{"formula": "ZrSn2S4Se2", "sg": "P3m1", "case": "-3% uniaxial strain along [11-20]", "xc": "r2SCAN+D3(BJ)", "energy relative to the unstrained cell [meV/atom]": 8.645, "uniaxial stress, positive in tension [GPa]": -3.973}
{"formula": "SrCuO2", "sg": "Cmcm", "case": "-1% biaxial strain in the (010) plane", "xc": "WC", "energy relative to the unstrained cell [meV/atom]": 1.556, "mean in-plane stress, positive in tension [GPa]": -1.702}
{"formula": "Cu2GaAlTe4", "sg": "I-4", "xc": "r2SCAN", "remark": "doubtful", "mean electronic relative permittivity": 10.04, "mean lattice thermal conductivity at 300 K [W/(m K)]": 11.26, "lattice thermal conductivity across the c axis at 300 K [W/(m K)]": 11.15, "lattice thermal conductivity along the c axis at 300 K [W/(m K)]": 11.47, "mean lattice thermal conductivity at 300 K with a single isotope of each element [W/(m K)]": 11.51, "long-wavelength refractive index (mean over directions)": 3.169}
{"formula": "MgAuF4", "sg": "P21/c", "xc": "SevenNet-l3i5 (machine-learned potential)", "bulk modulus [GPa]": 65}
{"formula": "hexagonal KBeAs (potassium beryllium arsenide)", "sg": "P-6m2, no. 187", "xc": "MACE-MPA-0 (machine-learned potential)", "shear modulus (Hill average) [GPa]": 27.87, "Young's modulus (Hill average) [GPa]": 68.55, "elastic constant C11 [GPa]": 118.6, "elastic constant C12 [GPa]": 31.23, "elastic constant C13 [GPa]": 14.01, "elastic constant C33 [GPa]": 55.81}
{"formula": "Pt2Mo-type MoNi₂", "xc": "SevenNet-l3i5 (machine-learned potential)", "remark": "without LO-TO splitting", "top optical phonon [cm⁻¹]": 235}
{"formula": "NOClF4", "sg": "I4cm", "case": "at 4.5 GPa", "xc": "r2SCAN+D3(BJ)", "remark": "without LO-TO splitting", "top optical phonon [cm⁻¹]": 2299}
{"formula": "cubic Y₃MgPt₄Sb₄ (yttrium magnesium platinum antimonide)", "sg": "P-43m, no. 215", "xc": "r2SCAN", "bulk modulus [GPa]": 105}
{"formula": "orthorhombic Sc-Fe-Ru-In compound Sc₂FeRuIn₂", "sg": "Amm2, no. 38", "case": "+2.4% axial strain in the [100] direction", "xc": "SOGGA", "remark": "without LO-TO splitting", "top optical phonon [cm⁻¹]": 284}
{"formula": "cubic FrCdCl₃ (francium cadmium chloride)", "sg": "Pm-3m, no. 221", "case": "+0.75% shear, axes [110] and [001]", "xc": "SG4", "lowest optical phonon at the zone centre (negative if imaginary) [cm⁻¹]": 44.50, "mean electronic relative permittivity": 3.640, "long-wavelength refractive index (mean over directions)": 1.908}
{"formula": "rhombohedral Ga₄AlAsSb₄", "sg": "R3m, no. 160", "xc": "HISS", "remark": "doubtful", "computed smallest direct gap [eV]": 0.339}
{"formula": "monoclinic W₃MoS₄O₄", "sg": "Pm, no. 6", "case": "-2% axial strain in the [100] direction", "xc": "r2SCAN+D3(BJ)", "longest distance from W to its first shell of neighbours [Å]": 2.067, "mean transverse strain [%]": 0.524}
{"formula": "orthorhombic W-Au-Pd compound W₂AuPd₃", "sg": "Pmm2, no. 25", "xc": "r2SCAN", "energy of formation [eV per atom]": 0.1}
{"formula": "monoclinic SnGeSi₆", "sg": "Pm, no. 6", "xc": "LDA", "highest zone-centre vibration of the computed cell [cm⁻¹]": 506.7}
{"formula": "monoclinic Cu₇AgO₄ (copper silver oxide)", "sg": "C2/m, no. 12", "xc": "PET-OMat-S (machine-learned potential)", "highest zone-centre vibration of the computed cell [cm⁻¹]": 666.7}
{"formula": "cubic BAs", "sg": "F-43m, no. 216", "case": "ε_biax = -1% in the (110) plane", "xc": "PET-OMat-S (machine-learned potential)", "energy relative to the unstrained cell [meV/atom]": 2.822, "mean in-plane stress, positive in tension [GPa]": -3.334}
{"formula": "tetragonal Ru-Ni-Rh compound RuNiRh", "sg": "I4mm, no. 107", "xc": "rev-vdW-DF2", "volume [Å³ per atom]": 13}
{"formula": "MgScCu2", "sg": "Fm-3m", "xc": "PET-OMAD-S (machine-learned potential)", "energy of formation [eV per atom]": -0.2}
{"formula": "Al3PSb2", "sg": "Imm2", "case": "+1.5% biaxial strain in the (001) plane", "xc": "PBEsol", "energy relative to the unstrained cell [meV/atom]": 3.169, "mean in-plane stress, positive in tension [GPa]": 1.302}
{"formula": "stannite Ag₂ZnSiSe₄", "sg": "I-42m, no. 121", "xc": "r2SCAN", "volume [Å³ per atom]": 24}
{"formula": "tetragonal TiZn₂Si (titanium zinc silicide)", "sg": "P4/mmm, no. 123", "xc": "MACE-MPA-0 (machine-learned potential)", "lowest optical phonon at the zone centre (negative if imaginary) [cm⁻¹]": 136.1}
{"formula": "Ni4SnSiO8", "sg": "F-43m", "case": "at 4 GPa", "xc": "HSE06", "lattice constant a [Å]": 8.253, "density [g/cm³]": 6.022, "mean distance to the nearest neighbour [Å]": 1.853, "shortest distance from Ni to its first shell of neighbours [Å]": 1.996, "longest distance from Ni to its first shell of neighbours [Å]": 2.128, "change in volume [%]": -1.957}
{"formula": "trigonal Cd₂OS", "sg": "P3m1, no. 156", "xc": "optPBE-vdW", "volume [Å³ per atom]": 21}
{"formula": "rhombohedral Pb₃CdSe₃Te", "sg": "R3m, no. 160", "xc": "HSE06", "computed smallest direct gap [eV]": 1.070}